Calculated properties

When S diffusing outward at the Ir(111) surface (S coverage 1.7 nm⁻², lowest-energy subsurface site (depth ≤ 2.15 Å) → lowest-energy adsorption site) is calculated with RPBE on rescaled rev-vdW-DF2 geometries (remark: not checked against measurements; metastable, as a structure with a displaced host atom lies lower), the overall classical barrier height (ZPE excluded) is 0.03 eV.